First-principles data

[r²SCAN] HfIn5Pd [P4/mmm]: interband part of Im ε(ω) at a photon energy of 0.5 eV = 79, interband part of Im ε(ω) at a photon energy of 0.75 eV = 46, interband part of Im ε(ω) at a photon energy of 1 eV = 33, interband part of Im ε(ω) at a photon energy of 1.25 eV = 27, interband part of Im ε(ω) at a photon energy of 1.5 eV = 26, interband part of Im ε(ω) at a photon energy of 2 eV = 24
[r²SCAN] Ag5CaPd6 [Immm]: reflectance at 450 nm = 50 %, reflectance at 550 nm = 52 %, reflectance at 633 nm = 53 %, reflectance at 650 nm = 53 %